Simulation summary

We ran r2SCAN+U+rVV10 on KNaMnCl4 (potassium sodium manganese chloride) (P21/m) and found that its energy above the ground-state hull is 79 meV/atom and its density ρ is 2.31 g/cc.
We ran HSE06 on C8H10O8P2U (P21/c) and found that its calculated electronic band gap is 3.0 eV.
We ran r2SCAN+U on LiCd2CrF8 (lithium cadmium chromium fluoride) (Cmmm) and found that its average QTAIM charge of Li is 0.93 e, its average QTAIM charge of Cd is 1.53 e, its average QTAIM charge of Cr is 2.07 e and its average QTAIM charge of F is -0.76 e.
We ran r2SCAN + spin-orbit coupling on Cs4Pb3F10 (cesium lead fluoride) (I4/mmm) and found that its valence-band spin-splitting energy is 0.00 meV, its valence-band spin-splitting coefficient α is 0.00 eV Å, its energy separation of the spin-split conduction bands is 0.00 meV and its CB spin-splitting coefficient α is 0.00 eV Å.